* Mo₂NiP(011) surface [P2₁/m], NM calculation: r2SCAN electron work function 4.75 eV
* La₃Pd₄(32̄1̄2) surface [R3̄]: PBEsol electron work function 3.09 eV
* Te₄Zr₅(110) surface [I4/m]: r2SCAN electron work function 3.57 eV
* GaPtZr₄(332) surface [P4/mcc]: r2SCAN electron work function 3.97 eV
* C49 HfSi2 [Cmcm], (010) surface: r2SCAN+rVV10 electron work function 4.31 eV [experiment: HfSi2 (Cmcm): work function = 4.51 eV (298 K)]
* NiRu(201) surface [P4/mmm], NM calculation: r2SCAN electron work function 4.85 eV
* Ti6Ga2N [P-3m1], (10-10) surface: r2SCAN electron work function 4.24 eV
* RbMo3Te3 [P63/m], (11-20) surface: r2SCAN+rVV10 electron work function 3.79 eV